{"formula": "monoclinic Nb2 Ta2 V1", "sg": "C2/m", "xc": "PET-OMAD-S (machine-learned potential)", "volume [Å³/atom]": 16.7}
{"formula": "rhombohedral ordered ZnS0.4Se0.2Te0.4", "sg": "R3m", "xc": "PBEsol", "volume [Å³/atom]": 23.2}